Calculations on an In atom (neighbours O at 2.08, 2.16, 2.21, 2.25, 2.25 and 2.35 Å; nearest metal Ga at 3.09 Å; 4.0 Å from the defect) at an O vacancy with one H 2.1 Å away (charge 0; as H on metal; the missing O was bonded to 2 In and 1 Zn; the metals nearest to the vacant site are In at 2.1 Å, In at 2.1 Å, Zn at 2.4 Å, Zn at 3.6 Å and Zn at 3.6 Å) in a-InGaZnO4 at a low density of 5.53 g/cm³ with r2SCAN meta-GGA (remark: not checked against measurements; a learned potential made the glass; the structure isn't a minimum in HSE06; it may ionize in a larger cell; this method's Ga and In couplings were 30 to 70% too small in two measured radicals; the isotropic part lacks core polarization; this form is never the stable one in HSE06) yield an isotropic part of the ¹¹⁵In hyperfine tensor of 73.0 MHz, a principal value of A(¹¹⁵In) with the smallest magnitude of 72.7 MHz, a ¹¹⁵In hyperfine interaction along the principal axis of second-strongest coupling of 73.0 MHz and an A_max(¹¹⁵In) (hyperfine principal value of largest magnitude) of 73.2 MHz.

With LAK on r²SCAN geometries, we obtain for an In atom (neighbours O at 2.07, 2.15, 2.18, 2.20, 2.27 and 2.28 Å; nearest metal Ga at 3.20 Å; 6.24 Å from the defect) at an O vacancy holding one H (charge 0; as H on metal; the missing O was bonded to 3 In and 1 Ga; nearest metals Ga at 2.1 Å, In at 2.5 Å, In at 2.7 Å, In at 3.2 Å and In at 3.2 Å) in a-InGaO (In:Ga = 1:1) (remark: not checked against measurements; a learned potential made the glass; the isotropic part lacks core polarization; this form is never the stable one in HSE06) an isotropic part of the ¹¹⁵In hyperfine tensor of 81.0 MHz, a principal value of A(¹¹⁵In) with the smallest magnitude of 80.0 MHz, a ¹¹⁵In hyperfine interaction along the principal axis of second-strongest coupling of 80.0 MHz and an A_max(¹¹⁵In) (hyperfine principal value of largest magnitude) of 84.0 MHz.

Calculations on an In atom (neighbours O at 2.02, 2.11, 2.20, 2.26 and 2.28 Å; nearest metal Zn at 2.96 Å; 2.24 Å from the defect) at an O vacancy with one H 2.1 Å away (charge 0; as H on metal; the missing O was bonded to 1 In, 1 Ga and 2 Zn; the metals nearest to the vacant site are Zn at 1.6 Å, Zn at 1.9 Å, In at 2.2 Å, Ga at 3.0 Å and Ga at 3.5 Å) in non-crystalline In–Ga–Zn oxide with [In]:[Ga]:[Zn] = 1:1:2 with HSE06 on r²SCAN geometries (remark: not checked against measurements; a learned potential made the glass; it may ionize in a larger cell; this method's Ga and In couplings were 30 to 70% too small in two measured radicals; the isotropic part lacks core polarization; this form is never the stable one in HSE06) yield an isotropic part of the ¹¹⁵In hyperfine tensor of 210 MHz, a principal value of A(¹¹⁵In) with the smallest magnitude of 190 MHz, a ¹¹⁵In hyperfine interaction along the principal axis of second-strongest coupling of 194 MHz and an A_max(¹¹⁵In) (hyperfine principal value of largest magnitude) of 245 MHz.